First-principles data

With r2SCAN meta-GGA, we obtain for the (101)[010] symmetric tilt grain boundary in θ-CuAl2 (remark: not checked against measurements; a lower structure may exist) a W_sep of 2.26 J m-2.

Calculations on a freestanding 1.95-nm-thick (100)-oriented thin film of AlIr (space group Pm-3m) (13 atomic layers, both faces Al-terminated, 300 K, current along [011]) with PBEsol on rescaled r2SCAN geometries (remark: not checked against measurements; the relaxation wasn't fully converged) yield a ballistic conductance per unit width G/W of 10.4 G₀/nm, a ballistic conductance per unit area of 0.414 ×10¹⁵ S/m², a ballistic conductance per unit area relative to bulk of 1.29, a relative conductivity σ/σ_bulk (constant-τ approximation, same τ for both) of 0.999 and a majority-spin ballistic conductance fraction G_maj/(G_maj + G_min) of 58 %.